compound & symmetry & functional & remark & total magnetic moment per atom [μ_B/atom] \\
\hline
NiCrSi₂ & P2₁ & DFT-r2SCAN & - & 0.45 \\
RuBa₂O₆ & C2/m & DFT-r2SCAN & the magnetic order is undecided & 0.29 \\
Ti₆N₅ & C2/m & DFT-r2SCAN & - & 0.00 \\
Si₂BAs & P4̄2c & DFT-r2SCAN & - & 0.00 \\
VAuCl₆ & P1̄ & r2SCAN+U+rVV10 & the magnetic order is undecided & 0.25 \\
AgCrZr₂ & Fm3̄m & DFT-r2SCAN & - & 0.57 \\
RaTl2GePo4 & P-421c & DFT-r2SCAN & - & 0.00 \\
Mn₇C & Cmcm & DFT-r2SCAN & the magnetic order is undecided & 0.40 \\
Al₃MgGeN₅ & P4̄2₁m & DFT-r2SCAN & - & 0.00 \\
copper(III) fluoride (CuF₃) & R3̄ & r2SCAN+rVV10 & the magnetic order is undecided & 0.50 \\
dolomite-type SrMgC₂O₆ & - & DFT-r2SCAN & - & 0.00 \\
Pd₂Sr₂O₅ & P2₁/m & DFT-r2SCAN & - & 0.00 \\